Computed values

(010)-oriented Sc$_{2}$Mn$_{2}$GeSiC surface in Cm, no. 8, top layer Sc$_{2}$Mn$_{2}$GeSiC, then Sc$_{2}$Mn$_{2}$GeSiC by r²SCAN → perpendicular relaxation of the outermost scandium atoms away from the slab's central plane -0.27 Å, perpendicular relaxation of the outermost manganese atoms away from the slab's central plane 0.13 Å, perpendicular relaxation of the outermost carbon atoms away from the slab's central plane -0.23 Å, perpendicular relaxation of the outermost germanium atoms away from the slab's central plane 0.30 Å, perpendicular relaxation of the outermost silicon atoms away from the slab's central plane 0.14 Å
(10$\bar{1}$)-oriented Cs$_{2}$CrH$_{4}$F$_{10}$ surface in P2$_{1}$/c, no. 14, top layer F, then F and H by r2SCAN+U → perpendicular relaxation of the outermost fluorine atoms away from the slab's central plane -0.14 Å
(103)-oriented Y$_{3}$Au$_{2}$Al surface in P4/mmm, no. 123, top layer Y$_{3}$Au$_{2}$Al, then Y$_{3}$Au$_{2}$Al by r²SCAN → perpendicular relaxation of the outermost aluminum atoms away from the slab's central plane -0.01 Å
Ce2N2Se in P-3m1, (10-10) surface, ending in half a plane of Se over CeN by r²SCAN → perpendicular relaxation of the outermost selenium atoms away from the slab's central plane 0.06 Å
BaNi4O8 in R-3m, (0001) surface, ending in half a plane of Ba over 4 O by r²SCAN → perpendicular relaxation of the outermost barium atoms away from the slab's central plane -0.32 Å
(100)-oriented niobium(III) oxide surface in C2/c, no. 15, top layer O, then Nb by r²SCAN → perpendicular relaxation of the outermost oxygen atoms away from the slab's central plane -0.02 Å
AlF3 in Pm-3m, (110) surface, ending in half a plane of F over AlF by r²SCAN → perpendicular relaxation of the outermost fluorine atoms away from the slab's central plane 0.21 Å
UFe2Si2 in I4/mmm, (001) surface, ending in half a plane of U over Si by r²SCAN → perpendicular relaxation of the outermost uranium atoms away from the slab's central plane -0.62 Å
La2Ir3PtAl4 in P-4m2, (112) surface, ending in IrAl over La2IrPtAl2 by r²SCAN → perpendicular relaxation of the outermost iridium atoms away from the slab's central plane -0.37 Å, perpendicular relaxation of the outermost aluminum atoms away from the slab's central plane 0.05 Å
Bi2S6O21 in P-1, (10-1) surface, ending in O over O (out of S2O2), O, O, S2O (out of S2O2) and 2 O by r²SCAN → perpendicular relaxation of the outermost oxygen atoms away from the slab's central plane 0.10 Å
(010)-oriented YPSe$_{3}$S surface in P$\bar{1}$, no. 2, top layer Se, then Se and PSe by r2SCAN+rVV10 → perpendicular relaxation of the outermost selenium atoms away from the slab's central plane -0.01 Å
(010)-oriented Y$_{5}$ZrN$_{6}$ surface in C2/m, no. 12, top layer Y$_{2}$N$_{2}$, then YZrN$_{2}$ by r²SCAN → perpendicular relaxation of the outermost nitrogen atoms away from the slab's central plane -0.21 Å, perpendicular relaxation of the outermost yttrium atoms away from the slab's central plane -0.06 Å
(101)-oriented TaSiAs surface in P4/nmm, no. 129, top layer As, then Si by r²SCAN → perpendicular relaxation of the outermost arsenic atoms away from the slab's central plane -0.09 Å
(010)-oriented Na$_{3}$Ca$_{2}$BiO$_{6}$ surface in Fddd, no. 70, top layer O, then Na$_{3}$Ca$_{2}$BiO$_{4}$ by r²SCAN → perpendicular relaxation of the outermost oxygen atoms away from the slab's central plane -0.15 Å
anatase (titanium dioxide), (100) surface, top layer TiO$_{2}$, then TiO$_{2}$ by r²SCAN → perpendicular relaxation of the outermost titanium atoms away from the slab's central plane -0.12 Å
(100)-oriented MgHg$_{4}$S$_{5}$ surface in I$\bar{4}$m2, no. 119, top layer MgHg$_{4}$S$_{5}$, then MgHg$_{4}$S$_{5}$ by r2SCAN+rVV10 → perpendicular relaxation of the outermost magnesium atoms away from the slab's central plane -0.41 Å, perpendicular relaxation of the outermost mercury atoms away from the slab's central plane -0.55 Å